1. tetragonal SrPd3Ga4 in P4/mmm, No. 123: r2SCAN Pd–Ga nearest-neighbor distance 2.52 Å, Sr–Pd nearest-neighbor distance 3.36 Å